First-principles data

## amorphous InGaZnO4, O atom (bonded to 1 In, 1 Ga and 1 Zn; 3.13 Å from the defect) at an O vacancy (charge +2; the missing O was bonded to 2 In and 2 Ga; nearest metals Ga at 2.2 Å, In at 2.3 Å, Ga at 2.3 Å, In at 2.7 Å and Zn at 3.0 Å)
HSE06 on r2SCAN geometries results
remark: such values missed their lab check; a learned potential made the glass; includes a lasting rearrangement of the glass
quadrupole coupling C_Q of ¹⁷O: 4.24 MHz